AgCuCdGeSe4 (space group I-4)
functional: DD-r2SCANH with spin-orbit coupling
calculated band gap: 0.59 eV

La2FeVO6 (space group P2_1/c)
functional: r2SCAN+U
volume: 12.2 Å³/atom

HfTc4C5 (space group P6_3/mmc)
functional: DFT (r2SCAN)
bulk modulus: 340 GPa

Cr3ZnB (space group Cmcm)
functional: DFT (r2SCAN)
formation energy: -0.13 eV/atom